DFT results

Na2TlSbI6 (R3), neutral I vacancy (site 2 of 2), 30-atom cell by AM05 -> net magnetic moment of the simulation cell (spin only) 1 μB, maximum local spin moment 0.388 μB
CuPN2 (I-42d), Ru substituting for Cu, 6.25% Ru by DFT-PBEsol -> net magnetic moment of the simulation cell (spin only) 1 μB, maximum local spin moment 0.513 μB
Se (#19), neutral interstitial Li (Li_i), 32-atom cell by DFT-PBEsol -> net magnetic moment of the simulation cell (spin only) 1 μB, maximum local spin moment 0.351 μB
Al2Cu2SSe3 (#5), substitutional Co impurity at the Cu site (CoCu), 8.33% Co by DFT (LDA) -> net magnetic moment of the simulation cell (spin only) 2 μB, maximum local spin moment 1.740 μB
Al3GaInN5 (#8), substitutional C impurity at the N site (CN) (next to 2 Al, 1 Ga and 1 In), 1 in 15 by BLYP -> net magnetic moment of the simulation cell (spin only) 0.999 μB, maximum local spin moment 0.252 μB
Li4OsH6 (R-3c), Rh substituting for Os, 1 in 4 by r²SCAN+SOC (remark: doubtful) -> net magnetic moment of the simulation cell (spin only) 0.394 μB, maximum local spin moment 0.143 μB, maximum absolute local orbital moment 0.002 μB
beta-TaLi3O4 (#15), substitutional Ge impurity at the Ta site (GeTa), 1 in 4 by DFT-PBEsol -> net magnetic moment of the simulation cell (spin only) 1 μB, maximum local spin moment 0.265 μB
B2PSb (R3m), neutral Sb vacancy (site 1 of 2), 32-atom cell by r²SCAN+D3(BJ) -> net magnetic moment of the simulation cell (spin only) 1 μB, maximum local spin moment 0.360 μB
Ga2MnO4 (#82), substitutional Al impurity at the Ga site (AlGa) (site 2 of 2), 1 in 10 by DFT (r2SCAN) -> net magnetic moment of the simulation cell (spin only) 25 μB, maximum local spin moment 4.248 μB
Ba2SH2 (#164), substitutional Sb impurity at the S site (SbS), 1 in 6 by DFT-PBEsol (remark: doubtful: the moment doesn't fit the electron count, so bands are partly filled on this k-mesh) -> net magnetic moment of the simulation cell (spin only) 0.778 μB, maximum local spin moment 0.348 μB
Sr2CaMoO6 (P21/c), Lu substituting for Sr, 1 in 8 by SOGGA11 (remark: doubtful) -> net magnetic moment of the simulation cell (spin only) 0.212 μB, maximum local spin moment 0.071 μB
hexagonal CdTe, substitutional Mn impurity at the Cd site (MnCd), 1 in 18 by r²SCAN+rVV10 -> net magnetic moment of the simulation cell (spin only) 5 μB, maximum local spin moment 4.526 μB